DFT results

At the rSCAN level, ordered Pb2TeBr1.5Cl0.5 in Cm (remark: doubtful: it includes the strain energy of another functional's geometry) shows an energy of mixing ΔE_mix (reference states: Pb2TeBr2 and Pb2TeCl2, both in space group R-3m) of 0.756 meV per atom.

According to LDA, Pb4Te2BrCl3 in Cm (remark: doubtful: it includes the strain energy of another functional's geometry) has an energy of mixing ΔE_mix (reference states: Pb2TeBr2 and Pb2TeCl2, both in space group R-3m) of 1.169 meV per atom.